Computed values

r2SCAN meta-GGA predicts that Mo₃B₄ [Immm] has an elongation of the equilibrium shape of 1.1, a flatness of the equilibrium shape of 1.1, a share of the equilibrium shape on its main form of face of 66 %, a mean surface energy of the equilibrium shape of 2.06 J/m², a formation energy of a 5 nm particle of -0.264 eV per atom and a sphericity of the equilibrium shape of 0.88.
HSE06 (on a learned potential's structures, which DFT didn't relax again where its forces were small, with any size correction from that potential's own relaxations, and in HSE06's lattice) gives Ag₂MgSiS₄ [I-4] (ion: Ag, by: vacancy, directions: 3) a migration barrier for Ag by vacancies in all three directions, by HSE06 of 0.409 eV.